Crystal	Space group	Case	Method	Remark	Result
Cs2SrMnBr6	P-3m1	-	r2SCAN+rVV10	-	volume per atom 36.3 Å3/atom
NaFeO3	R-3c	-	r2SCAN	not the ground state	bulk elastic modulus 168 GPa
BaSrFeTaO6	F-43m	-	LAK	not the ground state; doubtful: it includes the strain energy of another functional's geometry	formation energy from the elements -3.01 eV per atom
ZnHg4SSeTe3	Cm	-	PBEsol	-	VRH shear modulus G 15.85 GPa; polycrystalline Young's modulus (Hill) 42.71 GPa; Poisson's ratio (Hill) 0.347; polycrystalline P-wave velocity 2.988 km s⁻¹; isotropic aggregate V_S 1.445 km s⁻¹; elastic-constant Debye temperature T_D 156.0 K
TaRh2	Cmcm	-3.6% biaxial strain in (010), no Poisson relaxation	PBEsol	-	lowest ω_opt(Γ) (< 0 if imaginary) 110.5 cm⁻¹
Hf5Sc3In	Fmm2	-	LDA	doubtful: it includes the strain energy of another functional's geometry	energy of mixing ΔE_mix (reference states: Sc8In and Hf8In, both in space group I4/mmm) 27.10 meV atom⁻¹
WMnMoAl	F-43m	-	r2SCAN	-	magnetic moment per atom 0.80 μ_B/atom
YScAl2N4	C2/m	(001) in-plane biaxial strain of +1.5%	r2SCAN	-	strain energy E_s 3.999 meV atom⁻¹; mean in-plane normal stress in the tension-positive convention 4.165 GPa
Pt4Pd4ZnAg	C2/m	-	PBEsol	-	polycrystalline P-wave velocity 4.388 km s⁻¹; isotropic aggregate V_S 1.965 km s⁻¹; elastic-constant Debye temperature T_D 269.0 K
Pb3SnS2Te2	P3m1	pressure: 6 GPa	PET-OMat-S (machine-learned potential)	without LO-TO splitting	highest optical phonon frequency at Γ 292 cm⁻¹
ErAuCu4	F-43m	-	PBEsol	-	magnetic moment per atom 0.41 μ_B/atom
CuCdZn5Se7	R3m	-	r2SCAN	-	formation energy from the elements -0.71 eV per atom
Cd5Se3Te2	R3m	-1.5% uniaxial strain along [0001]	HSE06	-	lowest ω_opt(Γ) (< 0 if imaginary) 22.36 cm⁻¹
Lu4CS2	Cmmm	-	r2SCAN+SOC	-	D(E) averaged from about 0.2 eV below to about 0.2 eV above E_F 0.364 states/eV per atom
HfRuCoAl	F-43m	using the HfRuIrAl cell parameters	PBEsol+DMFT	-	maximum dynamically screened moment of a d shell in the paramagnetic state 0.000 μB; largest instantaneous d-shell moment m_inst 1.428 μB; ratio of the quasiparticle effective mass to the band mass 1.299
Rb4Au4Se2TeS	Imm2	-	r2SCAN0	-	theoretical E_gap 3.53 eV